Crystal; Symmetry; Case; Method; Remark; net spin moment [Bohr magnetons per atom]
(110)-oriented CsCl-type CdDy surface; -; 13.1 Å thick film; PBEsol; -; 2.35
(112̄0)-oriented BiIr₂O₆ surface; #162; 7.9 Å thick film; HISS; not the ground state; 0.33
orthorhombic LuFeO3; Pnma; (100) surface, 8.3 Å film; HSE12s; -; 1.00
Cr3Ru; P4/mmm; -; TM; doubtful; 0.40
(100)-oriented CoGaGe surface; #129; 5.9 Å thick film; LDA; doubtful; 0.00
RhPd4Ni4; I4/mmm; (100) surface, 7.9 Å film; r2SCAN; -; 0.68
(101̄1)-oriented Eu₂O₂S surface; #164; 5.9 Å thick film; HSE06; -; 2.40
(100)-oriented B₂CRh₂Tb surface; #139; 3.8 Å thick film; HSE06; -; 1.00
AlNi₇; #139; -; r2SCAN; -; 0.48
(100)-oriented Ir₂Si₂U surface; #129; 8.1 Å thick film; HSE06; not the ground state; 0.48
P₂PrRu₂; #139; -; r2SCAN; -; 0.46
(110)-oriented M-type gadolinium tantalate surface; #15; 4.8 Å thick film; HSEsol; -; 1.17
(001)-oriented trirutile-type nickel tantalate surface; -; 9.0 Å thick film; HSE06; -; 0.22
(100)-oriented Co₄Ga₃Ta surface; #139; 10.2 Å thick film; PBEsol; -; 0.04
(112̄0)-oriented CoNiPt₂ surface; #166; 8.0 Å thick film; HSE06; -; 1.01
AgEuFSe; -; (101)-oriented film, ≈11-Å-thick layer; PBEsol; -; 1.74